DFT results

monoclinic ZrO2 (P21/c), Mg on Zr's site next to Ta on Zr's site, charge -1 / r2SCAN meta-GGA / atoms-in-molecules (AIM) charge of one oxygen atom 1.1 Å from the defect's center -1.27 e / atoms-in-molecules (AIM) charge of one oxygen atom 1.5 Å from the defect's center -1.30 e / atoms-in-molecules (AIM) charge of one oxygen atom 2.5 Å from the defect's center -1.26 e / atoms-in-molecules (AIM) charge of one oxygen atom 2.6 Å from the defect's center -1.38 e / atoms-in-molecules (AIM) charge of one oxygen atom 2.8 Å from the defect's center -1.35 e / atoms-in-molecules (AIM) charge of one oxygen atom 2.9 Å from the defect's center -1.38 e
fluorinated monoclinic HfO2(-111), with 18.3 F per nm², O atom (bonded to C, and to Hf of the surface) of intact adsorbed acetone, coverage 0.76 per nm² / r2SCAN on r2SCAN+rVV10 geometries (remark: the surface is metastable, as it has a lower form; a bond of the surface opens) / Bader charge on O in the ground state -1.23 e / O Bader charge (core-hole state, incl. hole charge) -0.73 e / Bader electrons gained by the adsorbate upon core-hole creation (overestimates the charge transfer) 0.16
HfZrO4 (Pc), Y on Hf's site next to a vacancy of O, polar orthorhombic phase, Hf and Zr in alternate (001) planes, charge -1, on the O site with 2 Hf at 2.12 to 2.24 Å and 2 Zr at 2.15 to 2.26 Å / r2SCAN meta-GGA (remark: the vacancy's electrons may be shared out unevenly) / atoms-in-molecules (AIM) charge of one oxygen atom 2.2 Å from the defect's center -1.37 e / atoms-in-molecules (AIM) charge of one oxygen atom 2.3 Å from the defect's center -1.35 e / atoms-in-molecules (AIM) charge of one oxygen atom 2.4 Å from the defect's center -1.33 e / atoms-in-molecules (AIM) charge of one zirconium atom 2.7 Å from the defect's center 1.99 e / avg. Bader charge (2 O sites, 2.7 Å from defect center) -1.34 e / atoms-in-molecules (AIM) charge of one hafnium atom 2.8 Å from the defect's center 2.42 e